Computed values

According to r2SCAN meta-GGA, ScFeNiAl [F-43m] has a volume of 14.0 Å³ per atom.
According to r2SCAN+rVV10, Fr2AuI7 [I4/mmm] has a volume of 46.1 Å³ per atom.